DFT results

Within r2SCAN, ZnTiHf (space group I4mm) is found to have an optical reflectivity R at 450 nm of 54 %, an optical reflectivity R at 550 nm of 57 %, an optical reflectivity R at 633 nm of 56 % and an optical reflectivity R at 650 nm of 54 %.
Ru2Ti3 (space group P4/mmm) was studied in r2SCAN, where its optical reflectivity R at 450 nm equals 59 %, its optical reflectivity R at 550 nm equals 59 %, its optical reflectivity R at 633 nm equals 58 % and its optical reflectivity R at 650 nm equals 57 %.
Within r2SCAN, Sr3Ga4 (space group Immm) is found to have an optical reflectivity R at 450 nm of 43 %, an optical reflectivity R at 550 nm of 46 %, an optical reflectivity R at 633 nm of 50 % and an optical reflectivity R at 650 nm of 51 %.
Within r2SCAN, Al6PdSi2 (space group P-62m) is found to have an optical reflectivity R at 450 nm of 73 %, an optical reflectivity R at 550 nm of 71 %, an optical reflectivity R at 633 nm of 69 % and an optical reflectivity R at 650 nm of 70 %.
Y2Pd3AuSi4 (space group P-4m2) was studied in r2SCAN, where its optical reflectivity R at 450 nm equals 43 %, its optical reflectivity R at 550 nm equals 49 %, its optical reflectivity R at 633 nm equals 49 % and its optical reflectivity R at 650 nm equals 50 %.
SnPdAu2 (space group P4/mmm) was studied in r2SCAN, where its optical reflectivity R at 450 nm equals 46 %, its optical reflectivity R at 550 nm equals 45 %, its optical reflectivity R at 633 nm equals 55 % and its optical reflectivity R at 650 nm equals 57 %.
BiTi6N (space group R-3m) was studied in r2SCAN, where its optical reflectivity R at 450 nm equals 56 %, its optical reflectivity R at 550 nm equals 60 %, its optical reflectivity R at 633 nm equals 58 % and its optical reflectivity R at 650 nm equals 57 %.
BiIn2Ba (space group Cmcm) was studied in r²SCAN+rVV10, where its optical reflectivity R at 450 nm equals 54 %, its optical reflectivity R at 550 nm equals 50 %, its optical reflectivity R at 633 nm equals 45 % and its optical reflectivity R at 650 nm equals 46 %.